Computed values

YScSi in I4/mmm was studied in PET-OMat-S (machine-learned potential), where its elastic stiffness constant C$_{44}$ equals 43.68 GPa.

Within MACE-MPA-0 (machine-learned potential), HgS in P6$_3$mc, No. 186 (started as P63mc (form 2)) is found to have an energy relative to the P63mc (form 1) phase of 0.93 meV/atom.

Within DFT-PBE, FeB$_3$C in P2$_1$/c, No. 14 is found to have an atomic volume of 7.3 A^3/atom.

Within DFT (LDA), LuYN$_2$ in P4/mmm, No. 123 is found to have an atomic volume of 13.3 A^3/atom.

Within DFT (r2SCAN), ZnCd$_2$MgS$_4$ in P3m1, No. 156 is found to have a unit-cell edge length a of 4.029 Å, a lattice constant c of 13.22 Å, a ρ$_{calc}$ of 3.957 g cm⁻³, an average nearest-neighbor distance of 2.440 Å, a smallest first-neighbour distance of zinc of 2.333 Å and a longest center-to-vertex distance in the Zn coordination polyhedron of 2.425 Å.

HfZrCl8 in P2 (at 2 GPa) was studied in MACE-MPA-0+D3(BJ) (machine-learned potential), where its atomic volume equals 25.4 A^3/atom.

TiTaMo4 in P2/m (-0.75% biaxial strain in the (001) plane) was studied in LAK, where its near-Fermi-level density of states (DOS, window half-width ≈ 0.2 eV) equals 0.803 states/eV per atom.

NbSiC$_2$ in P3m1, No. 156 was studied in DFT (r2SCAN), where its formation energy equals -0.08 eV atom⁻¹.